Simulation summary

tetragonal LaYC<sub>4</sub> (P4/mmm, no. 123), superlattice with 1/1 periodicity | r2SCAN | density of states within about 0.4 eV of the Fermi level: 0.275 states/eV per atom
Ba2Ag4Zn2SiGe (Pmn21), 2 + 2 superlattice | HSE06 | volume: 23.4 Å³/atom
orthorhombic ordered CsAuTe<sub>0.5</sub>Se<sub>0.5</sub> (Amm2, no. 38), superlattice with 1/1 periodicity | r2SCAN+D3(BJ) | computed band gap: 2.04 eV
ZrTiPd4 (Cmmm) | vdW-DF-cx | computed band gap: 0.00 eV
tetragonal MgNbFeCo (P4/nmm, no. 129), superlattice with 1/1 periodicity | r2SCAN | bulk modulus: 179 GPa
rhombohedral CsBiTe<sub>2</sub> (R3m, no. 160) | PBEsol | electron effective mass: 0.14 m_e
tetragonal TaFeNi<sub>2</sub> (P4/mmm, no. 123) | PET-OMat-S (machine-learned potential) | formation energy: -0.25 eV/atom
hexagonal YAuO<sub>2</sub> (P6<sub>3</sub>/mmc, no. 194) | LDA (remark: doubtful: it includes the strain energy of another functional's geometry) | formation energy: -2.46 eV/atom